According to r²SCAN, K2NiF4-type dipotassium manganese tetrafluoride has a largest site-resolved magnetic moment of 4.18 μB, a μ_0M_s of 0.00 T and a ferromagnetic stabilization energy relative to the lowest competing magnetic order of -39 meV per magnetic atom. In the lab, it shows an ordered moment of 4.54 μB (K2NiF4 type, single crystal, for Mn, 4.2 K, neutron scattering).

According to r²SCAN+D4, AlOBr (aluminum oxide bromide) (space group Pca21) has a density of 3.38 g cm⁻³ and an E_compound − E_competing phases of 24 meV atom⁻¹.

According to HSE06+D3, Pt2ZrS6 (space group P-31m) has a net spin moment of 0.00 μ_B/atom.

According to r²SCAN, CsCuF6 (space group Pnnm) has an E_compound − E_competing phases of 22 meV atom⁻¹.